Computed values

Compound  Case  Method  Remark  Highest optical phonon frequency at Γ [cm⁻¹]
germanium carbide  sheet  PBEsol  without LO-TO splitting  866